formula; system; method; remark; molecular adsorption energy (negative if bound) [eV]
amorphous SiO2 film surface with an areal OH density of 4.1/nm²; "(benzene)(1,3-cyclohexadiene)ruthenium adsorbed on a full inhibitor layer of (dimethylamino)trimethylsilane (bound by SiMe3(NMe2) + H* → SiC3H9* + C2H7N; 2.8 per nm²), less one molecule per cell,, 1.45 nm² supercell"; optB88-vdW//r2SCAN+rVV10; "not checked against measurements; one patch of a glass that a learned potential made; the slab has a lower form"; -0.91